First-principles data

- Ti₂AuAgAl₂ (No. 187): DFT-PBEsol density 7.842 g/cm^3, nearest-neighbor distance averaged over all atoms 2.642 Å, unit-cell edge length a 4.423 Å, lattice parameter c 5.681 Å, ⟨dNN⟩ (Au site, 11-fold coordination) 2.810 Å
- CdZn₂Se₃ (No. 156), at 3 GPa: WC cell volume per atom 23.1 Å3/atom
- ZnBiTe (No. 31): DFT (LDA) formation energy from the elements -0.01 eV per atom
- GeSi₄C (No. 8): DFT-HSE06 incompressibility 118 GPa
- Nb3SeO8 (C2/m): r²SCAN+D3(BJ) (remark: without LO-TO splitting) ω_max(Γ) 687 1/cm
- gamma-germanium(IV) nitride (No. 227), +3% uniaxial strain along [111]: DFT-r2SCAN calculated bandgap energy 2.15 eV
- MgAu₂GeO₄ (No. 82): DFT-r2SCAN density 8.258 g/cm^3, nearest-neighbor distance averaged over all atoms 1.943 Å, unit-cell edge length a 5.054 Å, lattice parameter c 8.737 Å, ⟨dNN⟩ (Au site, 4-fold coordination) 2.408 Å
- Ag₂HgBr₂I₂ (No. 1): AM05 formation energy from the elements -0.45 eV per atom
- In4NAs2Sb (I-4): LAK (remark: doubtful: it includes the strain energy of another functional's geometry) formation energy from the elements -0.20 eV per atom
- Al₅P₃Se₃ (No. 25): SCAN+rVV10 electron effective mass 0.37 m0
- In₃AlAs₂Sb₂ (No. 156), +2% uniaxial strain along [0001]: PET-OMAD-S (machine-learned potential) wavenumber of the lowest-lying optical phonon at the Brillouin zone centre (negative if imaginary) 29.30 1/cm
- Y₂PdAg (No. 123): DFT-r2SCAN (remark: without LO-TO splitting) ω_max(Γ) 171 1/cm
- AgH (P63/mmc): vdW-DF3-opt1 (remark: without LO-TO splitting) ω_max(Γ) 994 1/cm
- BaPtZn2Ge (I4mm): DFT-HSE06 (remark: without LO-TO splitting) ω_max(Γ) 185 1/cm
- Al₂Si₂S₃O₃ (No. 1): DD-r²SCANH calculated minimum direct energy gap 4.660 eV
- Y₆Pd₂LiZn₃ (No. 107): DFT-r2SCAN density 5.840 g/cm^3, nearest-neighbor distance averaged over all atoms 3.030 Å, unit-cell edge length a 5.035 Å, lattice parameter c 21.30 Å, avg. 1NN shell distance (Zn site) 3.248 Å